Task: estimate the r²SCAN result for Ga2AlBAs4 (Cm, #8).
Answer: harmonic mean of the directional hole effective masses 0.171 m₀

Task: estimate the PBEsol result for Cu4TiS4 (I-42m) (-3% biaxial strain in the (001) plane) (remark: doubtful).
Answer: harmonic mean of the directional hole effective masses 1.777 m₀

Q: What does GLLB-SC give for GeSiN2O (Cc) (+3% biaxial strain in the (001) plane)?
A: The harmonic mean of the directional hole effective masses is 2.683 m₀.

Task: estimate the r²SCAN result for Rb4Pd3Ni3S8 (C2, #5) ((001) plane strained biaxially by +2%) (remark: doubtful).
Answer: harmonic mean of the directional hole effective masses 2.671 m₀

Task: estimate the GFN1-xTB (tight binding) result for SiGe (C2/c) (at 1.5 GPa) (remark: doubtful: the gap is so narrow that the bands may be inverted).
Answer: harmonic mean of the directional hole effective masses 0.182 m₀

Task: estimate the GLLB-SC result for GeO (Cmc21, #36) (2 GPa).
Answer: harmonic mean of the directional hole effective masses 1.214 m₀

Task: estimate the PW91 result for Cs2HfCl3I3 (R3m, #160).
Answer: harmonic mean of the directional hole effective masses 0.885 m₀

Q: What does PBE+D3(BJ) give for cubic CsSnBr3 (Pm-3m) (+2% uniaxial strain along [110], other dimensions held)?
A: The harmonic mean of the directional hole effective masses is 0.061 m₀, the strain energy is 1.534 meV atom⁻¹ and the uniaxial stress (+ tensile, − compressive) is 0.640 GPa.